Simulation summary

| Crystal | Symmetry | Functional | Remark | net spin moment [μB/atom] |
|---|---|---|---|---|
| barium gadolinium nickel silicide (BaGdNi$_{4}$Si$_{4}$) | P4/mmm | r²SCAN | - | 0.0 |
| cesium indium bromide (Cs$_{2}$InBr$_{5}$) | Pnma | r2SCAN+rVV10 | - | 0.0 |
| Be(HCO$_{3}$)$_{2}$ (beryllium bicarbonate) | C222$_{1}$ | r2SCAN+rVV10 | - | 0.0 |
| La$_{2}$MgTeSe$_{3}$ | Pnma | r²SCAN | - | 0.0 |
| CaLa3Al6Th2O18 | P321 | r2SCAN+U | - | 0.0 |
| Na2HSiTe3O12F | Cm | HSEsol | - | 0.0 |
| LiBe$_{2}$BO$_{4}$ | I$\bar{4}$2m | HSE06 | - | 0.0 |
| K3InF6 | Pn-3 | r²SCAN | - | 0.0 |
| 3R-copper indium oxide | - | HSE06 | - | 0.0 |
| TiRu$_{2}$Ga$_{2}$ intermetallic | I4/mmm | r²SCAN | - | 0.0 |
| ordered Mg$_{1.5}$Zn$_{7.5}$GeF$_{20}$ | P1 | HSE06 | - | 0.0 |
| In$_{2}$P$_{2}$O$_{7}$ | P2$_{1}$/c | r2SCAN+rVV10 | - | 0.0 |
| PrNiIn2 | Cmcm | r²SCAN | 4f moments left out | 0.0 |
| Ni$_{2}$N (dinickel nitride) | P4/mmm | r²SCAN | - | 0.0 |
| K2InCr2HfSe8 | C2 | r²SCAN | the magnetic order is undecided | 0.4 |
| zirconium molybdenum nitride (Zr$_{3}$MoN$_{4}$) | Pm$\bar{3}$m | r²SCAN | - | 0.2 |
| Y$_{4}$PoTe$_{5}$ | Pmc2$_{1}$ | r2SCAN+rVV10 | - | 0.0 |
| Cs$_{2}$Cu$_{2}$SnSe$_{2}$S$_{2}$ | C2/c | r2SCAN+rVV10 | - | 0.0 |
| CuInSi$_{2}$O$_{6}$ | C2/c | r²SCAN | - | 0.0 |
| cobalt palladium silicide (CoPdSi) | F$\bar{4}$3m | GGA-PBEsol | - | 0.0 |
| ordered LaIn$_{0.5}$Al$_{0.5}$TaO$_{5}$ | C2/c | r²SCAN | - | 0.0 |
| perovskite strontium hafnium sulfide | - | r²SCAN | - | 0.0 |
| ScAsS | Cmce | r²SCAN | - | 0.0 |
| strontium rhodium oxide (Sr$_{5}$Rh$_{16}$O$_{32}$) | Cm | r²SCAN | the magnetic order is undecided | 0.0 |